Relaxed structures from a DFT study of an N vacancy near the interface of SiO2 on the polar faces of GaN

They can include metastable forms and reference structures, such as a clean host or a free molecule. Learned potentials proposed many of the starting structures, and made any amorphous part.

A periodic cell (Ga158H12N149O146Si66, charge +2, net moment 1 μB), relaxed in HSE06:
531
Lattice="11.0371 11.4701 0 -11.9201 11.4701 0 0.483 -0.349 25.1699" pbc="T T T"
N 2.26 8.845 0.288
N -9.163 8.861 0.434
N -3.012 7.214 0.504
Ga 4.075 9.42 0.545
N -3.475 18.706 0.486
N 5.415 7.992 0.617
N -6.871 11.127 0.606
N -2.106 4.18 0.688
N 3.231 5.755 0.679
N 0.12 6.491 0.686
N -6.055 8.017 0.69
N -2.527 15.676 0.695
N 5.804 16.332 0.738
N -5.666 16.368 0.73
N 2.793 17.209 0.715
N -0.314 17.964 0.719
N 1.014 3.479 0.84
N -0.756 9.571 0.831
N -3.741 10.372 0.843
N 7.703 10.382 0.826
N -10.018 11.946 0.849
N 1.467 11.92 0.833
N -1.204 21.047 0.836
N -1.161 1.195 0.914
N -1.585 12.678 0.894
N -4.71 13.412 0.891
N 6.736 13.363 0.903
N 0.581 14.948 0.854
N -7.802 14.207 0.956
N 3.653 14.153 0.961
Ga 1.884 7.067 1.209
Ga -1.225 7.743 1.244
Ga -7.392 9.36 1.215
N 4.528 11.021 1.223
Ga -0.359 4.745 1.34
Ga -3.47 5.436 1.252
Ga 4.995 6.207 1.347
Ga -4.271 8.565 1.32
Ga 7.178 8.568 1.306
Ga -10.433 10.102 1.318
Ga 1.044 10.09 1.294
Ga -3.899 16.917 1.25
Ga 1.453 18.546 1.262
Ga -1.65 19.219 1.253
Ga -2.51 2.432 1.43
Ga 2.768 4.007 1.417
Ga -5.15 11.598 1.383
Ga -8.188 12.364 1.354
Ga -2.928 13.918 1.424
Ga 2.335 15.474 1.431
Ga -0.783 16.224 1.364
Ga 4.567 17.677 1.367
Ga 0.573 1.713 1.5
Ga -2.011 10.911 1.486
Ga 9.463 10.899 1.501
Ga 6.304 11.573 1.466
Ga 3.235 12.353 1.482
Ga 0.138 13.18 1.491
Ga 5.423 14.645 1.529
Ga -6.032 14.667 1.512
N -3.413 5.509 3.243
N 1.931 7.083 3.21
N -1.214 7.79 3.234
N -7.379 9.332 3.214
N -3.86 16.989 3.243
N 1.46 18.536 3.243
N -1.67 19.263 3.238
N -0.319 4.743 3.299
N -6.485 6.269 3.306
N 4.987 6.289 3.294
N -4.278 8.552 3.271
N 7.171 8.569 3.265
N -10.449 10.086 3.277
N 1.069 10.083 3.266
N -5.158 11.606 3.34
N -8.234 12.377 3.329
N -0.769 16.209 3.317
N 0.59 1.693 3.417
N -2.514 2.458 3.381
N 2.775 4.003 3.35
N -2.044 10.863 3.409
N 9.421 10.855 3.418
N 6.365 11.625 3.419
N 3.201 12.42 3.437
N 0.148 13.158 3.413
N -2.963 13.926 3.376
N -6.048 14.679 3.424
N 5.426 14.672 3.442
N 2.328 15.473 3.364
Ga 3.221 5.781 3.947
Ga 0.115 6.531 3.895
Ga -2.969 7.274 3.93
Ga -6.057 8.064 3.917
Ga -9.121 8.832 3.929
Ga -0.742 9.552 3.943
Ga 2.778 17.267 3.947
Ga -0.313 18.007 3.903
Ga -3.393 18.739 3.938
Ga -1.163 21.026 3.95
Ga -1.181 1.186 4.027
Ga 1.007 3.488 3.989
Ga -2.093 4.262 3.956
Ga -5.156 5.017 3.978
Ga 5.52 7.968 4.025
Ga 2.251 8.792 4.011
Ga -3.835 10.329 3.966
Ga 7.663 10.332 4.017
Ga -6.926 11.092 3.957
Ga 4.594 11.261 4.004
Ga -9.999 11.86 3.965
Ga 1.449 11.87 4.017
Ga -1.629 12.661 4.022
Ga -4.722 13.383 4.002
Ga 6.78 13.427 4.045
Ga -7.832 14.163 3.996
Ga 0.562 14.96 3.997
Ga -2.538 15.724 3.958
Ga -5.588 16.465 3.976
Ga 3.639 14.219 4.052
N 1.003 3.475 5.917
N -2.099 4.258 5.904
N -5.167 5.015 5.923
N 3.236 5.776 5.885
N 0.141 6.535 5.861
N -2.963 7.286 5.889
N -6.045 8.06 5.886
N 5.44 8.054 5.933
N -9.122 8.839 5.887
N 2.356 8.836 5.917
N -0.719 9.566 5.889
N -3.834 10.332 5.916
N -6.927 11.099 5.916
N 4.553 11.105 5.934
N -10.02 11.862 5.914
N 1.446 11.858 5.949
N -4.741 13.397 5.934
N -7.838 14.176 5.941
N 0.56 14.943 5.925
N -2.548 15.728 5.905
N -5.613 16.486 5.917
N 2.791 17.246 5.89
N -0.311 18.004 5.87
N -3.414 18.76 5.893
N -1.166 21.037 5.898
N -1.188 1.174 5.968
N 7.647 10.327 5.953
N -1.63 12.646 5.963
N 6.741 13.407 5.968
N 3.642 14.188 5.984
Ga -0.325 4.74 6.529
Ga 1.909 7.027 6.526
Ga -1.204 7.799 6.535
Ga -2.061 10.831 6.542
Ga -2.979 13.934 6.535
Ga -0.77 16.214 6.53
Ga 1.469 18.522 6.504
Ga -1.64 19.271 6.54
Ga 0.603 1.682 6.565
Ga -2.524 2.469 6.551
Ga 2.754 3.997 6.554
Ga -3.418 5.521 6.591
Ga -6.49 6.285 6.57
Ga 4.984 6.258 6.599
Ga -4.285 8.556 6.564
Ga 7.218 8.559 6.612
Ga -7.359 9.32 6.569
Ga 4.123 9.328 6.59
Ga -10.454 10.09 6.575
Ga 1.003 10.099 6.61
Ga 9.434 10.831 6.562
Ga -5.159 11.607 6.561
Ga 6.338 11.617 6.593
Ga -8.262 12.371 6.551
Ga 3.201 12.388 6.578
Ga 0.146 13.162 6.582
Ga -6.057 14.692 6.552
Ga 5.426 14.71 6.581
Ga 2.305 15.488 6.573
Ga -3.861 16.988 6.595
N 1.931 7.049 8.439
N 1.487 18.522 8.428
N 0.612 1.675 8.518
N 2.722 4.017 8.489
N -0.334 4.723 8.467
N 4.991 6.276 8.543
N -1.21 7.803 8.482
N -4.276 8.56 8.525
N -7.347 9.32 8.539
N 4.132 9.321 8.547
N -2.038 10.814 8.486
N 9.44 10.816 8.504
N -5.151 11.614 8.512
N 6.328 11.614 8.535
N -8.273 12.377 8.497
N 3.204 12.377 8.516
N 0.167 13.146 8.529
N -2.996 13.93 8.457
N 8.487 13.93 8.471
N -6.073 14.706 8.494
N 5.408 14.708 8.517
N 2.274 15.489 8.504
N -0.779 16.191 8.469
N 4.55 17.748 8.53
N -1.657 19.273 8.488
N 0.578 21.568 8.546
N -3.442 5.514 8.55
N 7.202 8.561 8.555
N 1.019 10.095 8.564
N -3.887 16.987 8.552
Ga 0.157 6.525 9.008
Ga -1.652 12.648 9.014
Ga 9.835 12.65 9.022
Ga -0.281 17.995 9.003
Ga -2.102 4.229 9.133
Ga -6.928 11.137 9.117
Ga 4.549 11.14 9.14
Ga -4.753 13.422 9.124
Ga 6.729 13.428 9.143
Ga -7.867 14.202 9.058
Ga 3.609 14.21 9.07
Ga -2.545 15.695 9.128
Ga 1.896 20.272 9.138
Ga 0.979 3.466 9.185
Ga 3.216 5.771 9.188
Ga -2.964 7.288 9.195
Ga -6.014 8.031 9.201
Ga 5.464 8.029 9.223
Ga 2.339 8.799 9.153
Ga -0.734 9.545 9.214
Ga -3.802 10.345 9.159
Ga 7.682 10.349 9.186
Ga -10.007 11.87 9.225
Ga 1.466 11.875 9.243
Ga 0.532 14.938 9.196
Ga -5.651 16.455 9.248
Ga 5.826 16.466 9.247
Ga 2.775 17.253 9.179
Ga -3.401 18.755 9.212
Ga -1.165 21.016 9.214
N 0.221 6.525 10.87
N -1.687 12.657 10.886
N 9.796 12.658 10.895
N -7.932 14.234 10.937
N 3.544 14.235 10.948
N -0.222 17.993 10.866
N -2.121 4.209 11.067
N 3.227 5.769 11.102
N 2.378 8.803 11.092
N -3.736 10.372 11.102
N 7.743 10.374 11.127
N -6.943 11.155 11.093
N 4.534 11.155 11.111
N -4.795 13.431 11.068
N 6.684 13.431 11.085
N -2.565 15.681 11.062
N 2.785 17.243 11.097
N 1.935 20.276 11.083
N 0.898 3.436 11.201
N -2.968 7.273 11.169
N -5.994 8.056 11.216
N 5.483 8.055 11.231
N -0.691 9.488 11.243
N 0.452 14.903 11.211
N -3.41 18.745 11.182
N -1.127 20.958 11.244
N -9.988 11.881 11.28
N 1.488 11.881 11.287
N -5.704 16.429 11.253
N 5.775 16.433 11.254
Ga -7.347 9.347 11.464
Ga 4.13 9.347 11.486
Ga -0.376 4.847 11.609
Ga -0.819 16.317 11.607
Ga 0.44 1.578 11.693
Ga -1.133 7.597 11.674
Ga -1.942 10.913 11.672
Ga 9.543 10.911 11.684
Ga -5.12 11.633 11.686
Ga 6.358 11.637 11.711
Ga -8.168 12.522 11.729
Ga 3.307 12.526 11.743
Ga -0.012 13.046 11.706
Ga -2.999 13.889 11.655
Ga 8.483 13.889 11.667
Ga -6.201 14.59 11.718
Ga 5.276 14.596 11.722
Ga -1.569 19.068 11.674
Ga 2.717 3.999 11.785
Ga -3.459 5.454 11.77
Ga 1.894 7.002 11.785
Ga 2.272 15.477 11.788
Ga -3.9 16.922 11.773
Ga 1.453 18.476 11.778
Ga -4.208 8.625 11.874
Ga 7.27 8.624 11.896
Ga 1.092 10.036 11.915
Ga 0.657 21.506 11.917
Ga 4.911 6.268 11.968
Ga 4.469 17.745 11.961
O -0.856 6.043 13.06
O -1.299 17.513 13.057
O -0.959 11.811 13.171
O 10.502 11.788 13.184
O -7.043 13.523 13.193
O 4.424 13.516 13.198
H 2.724 3.93 13.313
H 1.672 6.931 13.297
H 2.283 15.413 13.316
H 1.225 18.412 13.29
O -5.279 11.311 13.423
O 6.18 11.303 13.445
O -2.975 13.466 13.415
O 8.492 13.452 13.423
O -3.294 5.301 13.556
O -3.739 16.775 13.559
O -4.077 8.95 13.662
O 7.379 8.946 13.687
O 1.463 9.74 13.652
O -10.006 9.76 13.659
O 4.773 6.38 13.79
O 4.326 17.855 13.782
Si -1.879 5.572 14.249
Si -2.098 12.403 14.24
Si -2.321 17.044 14.247
Si 9.37 12.391 14.25
Si -4.408 10.366 14.382
Si 7.051 10.363 14.409
O -2.982 11.125 14.718
O 8.477 11.123 14.746
Si -6.977 13.885 14.802
Si 4.492 13.886 14.804
O 3.132 8.052 14.941
Si -9.1 9.487 14.946
Si 2.361 9.47 14.944
O -7.924 10.614 14.949
O -5.881 15.096 14.888
O 5.6 15.086 14.879
O 2.685 19.527 14.939
O -1.345 4.242 14.97
O 3.526 10.61 14.958
O -1.788 15.716 14.969
Si 3.912 6.651 15.129
Si 3.469 18.128 15.124
O 2.805 5.459 15.321
O -1.873 6.811 15.289
O -8.434 14.361 15.309
O 3.042 14.371 15.32
O 2.363 16.938 15.328
O -2.312 18.284 15.285
O -0.906 1.67 15.461
O -1.347 13.146 15.459
O 0.964 3.488 15.703
O -5.371 10.245 15.692
O 6.082 10.248 15.72
O -6.509 12.657 15.724
O 4.95 12.656 15.73
O 0.522 14.964 15.689
Si -0.603 3.19 15.941
Si 2.48 3.997 15.927
Si -1.043 14.667 15.938
Si 2.032 15.477 15.933
O -4.117 5.798 16.038
Si -6.741 11.068 15.963
Si 4.706 11.072 15.97
O -4.563 17.285 16.044
Si -5.157 15.76 16.179
Si 6.316 15.75 16.174
O 1.486 9.559 16.284
O 1.084 21.068 16.3
Si -2.981 6.91 16.448
Si -3.417 18.389 16.445
O 4.769 6.75 16.544
O -6.703 6.757 16.532
O -3.336 8.48 16.67
O 8.169 8.495 16.669
O -4.032 14.742 16.716
O 7.432 14.723 16.72
O -1.038 9.839 16.827
O -1.432 21.308 16.837
O -6.303 15.887 17.32
O 5.161 15.884 17.305
O -1.157 3.317 17.476
O 2.643 4.073 17.51
Si -2.507 9.621 17.482
Si 0.432 9.567 17.473
Si 9.017 9.623 17.475
O -7.239 10.794 17.476
O 4.178 10.82 17.481
O -1.587 14.799 17.475
O 2.169 15.549 17.52
Si 0.04 21.054 17.497
O -3.413 10.944 17.684
O 8.115 10.95 17.682
Si 4.81 17.378 17.849
Si 5.254 5.906 17.863
O -2.386 6.434 17.875
O -2.825 17.919 17.875
Si -2.682 3.171 18.055
Si -3.113 14.646 18.054
O 0.476 8.14 18.263
O 0.097 19.627 18.282
O -10.623 10.788 18.532
O 0.835 10.776 18.494
O -4.899 6.396 18.686
O 6.583 6.402 18.706
O -3.358 13.261 18.831
O 8.106 13.257 18.845
Si 2.73 4.835 18.908
O 4.045 5.792 18.925
Si 2.291 16.311 18.916
O 3.602 17.265 18.91
O -2.128 9.177 18.999
O 9.38 9.188 19.002
Si -7.064 11.287 19.005
Si 4.402 11.273 19.012
Si -3.94 11.766 18.993
Si 7.543 11.756 18.973
O -3.145 4.327 19.1
Si -3.371 5.935 19.062
O 5.956 11.686 19.115
O -3.572 15.807 19.102
Si -3.801 17.411 19.064
O 1.43 5.768 19.156
O -5.527 11.743 19.159
O 1 17.246 19.198
O -7.957 12.621 19.251
O 3.538 12.6 19.355
Si 0.935 7.256 19.539
Si 0.555 18.755 19.569
O 2.863 3.636 19.963
O 4.007 9.986 19.971
O -7.493 10.055 19.995
Si 0.69 11.326 20.011
O 2.455 15.108 19.968
Si -10.756 11.31 20.063
O 2.205 8.011 20.199
O 1.139 12.864 20.23
O 1.836 19.48 20.229
O 1.642 1.365 20.31
Si -2.082 10.077 20.348
Si 9.416 10.096 20.341
O -3.366 11.047 20.336
O 8.082 11.02 20.343
Si -8.808 13.549 20.276
Si 2.619 13.55 20.305
O -2.917 6.588 20.46
O -0.826 11.083 20.479
O 10.651 11.117 20.485
O -3.327 18.075 20.458
O -0.288 7.087 20.606
O -0.692 18.624 20.623
Si 2.799 9.348 20.86
Si -8.629 9.353 20.923
O -9.858 10.4 21.041
O 1.651 10.466 20.985
Si -1.736 7.333 21.274
Si -2.149 18.835 21.264
O -2.013 8.92 21.459
O -2.482 20.416 21.463
O -7.946 13.643 21.641
O 3.34 13.623 21.759
O 5.013 11.662 21.887
O -6.567 11.493 22.34
O 3.179 8.946 22.409
O -8.235 8.92 22.45
Si 4.381 12.902 22.735
O -1.827 6.737 22.81
Ga 6 10.578 22.797
Si -7.08 12.936 22.783
O -2.233 18.266 22.81
O 1.042 7.615 23.409
O -5.732 8.957 23.421
O -0.426 4.549 23.531
O 4.944 4.462 23.499
O 2.338 5.069 23.534
O 7.003 6.595 23.51
O -5.859 13.695 23.547
O 5.569 13.651 23.53
O 4.485 15.917 23.508
O -0.857 16.106 23.535
O 0.691 19.131 23.524
O -1.7 2.182 23.633
O -3.132 4.339 23.607
O 7.429 11.165 23.619
O -2.077 13.724 23.61
O -3.542 15.903 23.646
O 1.904 16.516 23.565
O 1.14 1.188 23.742
O -4.477 6.571 23.663
O 4.327 6.893 23.703
Si 2.165 8.7 23.675
O 5.531 9.076 23.67
O 8.223 8.64 23.803
O -3.124 8.66 23.83
O 1.511 10.18 23.836
Ga -5.855 10.698 23.777
O -1.542 10.685 23.835
O -4.116 11.235 23.812
O 0.778 12.693 23.759
O 3.864 18.369 23.798
Si 1.866 20.178 23.773
Ga 0.74 5.871 23.884
Si -2.934 7.078 23.934
O -9.805 10.21 23.876
O 9.955 10.614 23.875
O 3.419 12.147 23.866
O -8.208 12.523 23.943
Ga -5.297 15.433 23.946
Ga 0.349 17.381 23.924
Si -3.37 18.524 23.912
Si -1.699 3.73 24.033
Si 3.794 5.377 24.048
Si 5.775 7.511 24.025
Si -2.103 15.259 24.042
Ga 6.156 15.431 23.953
Ga -0.59 0.877 24.114
Si -5.722 7.555 24.09
Ga -0.995 12.388 24.086
Si 3.355 16.848 24.088
Si -3.007 10.194 24.245
Si 1.914 11.691 24.239
Si 8.488 10.147 24.256
Si -9.582 11.755 24.261
H 1.505 3.059 24.989
H -0.336 9.357 24.988
H -4.256 13.014 25.037
H 1.074 14.543 25.002
H -0.764 20.821 24.991
H 7.174 12.984 25.051
H 4.23 13.776 25.117
H -7.249 13.861 25.111
